Calculated properties

W2 cluster adsorbed on clean InP(110), lowest-energy configuration found, surface reaction allowed by HSE06+D3(BJ)//r²SCAN+rVV10 (remark: the same calculation in r2SCAN+rVV10 missed its lab check; an atom lies within the surface; it reacts with the surface, and a lower structure may well be missing) -> energy per atom to break the cluster up completely into isolated adatoms on the surface 0.43 eV, average energy per atom needed to remove all atoms of the cluster from the surface to vacuum as free atoms 5.44 eV
Al7InN8 [Cm], Bi on the Al site, chemically ordered alloy, 2a site, 4 N neighbors, mean bond length 1.91 Å by DD-RSH-CAM (remark: spin-orbit coupling matters here, and is left out) -> (2+/+) thermodynamic transition level above the valence band edge 2.18 eV, (2+/+) thermodynamic transition level below the conduction band edge 3.05 eV, (+/0) thermodynamic transition level above the valence band edge 2.87 eV, (+/0) thermodynamic transition level below the conduction band edge 2.36 eV